crystal & symmetry & case & functional & offset of occupied surface levels above the VB edge [eV] & half the trace of the surface stress tensor (tensile positive) [N/m] \\
\hline
niobium vanadium fluoride (NbVF₆) & P-1, No. 2 & (110) face, F-terminated, with F and F beneath & r2SCAN+U & 0.12 & 0.0 \\